We ran rev-vdW-DF2 on H2O (space group Cmc21) and found that its calculated energy gap is 5.3 eV. Measurements on H2O (ice, P63/mmc) find an optical gap of 7.4 eV (ultraviolet absorption edge).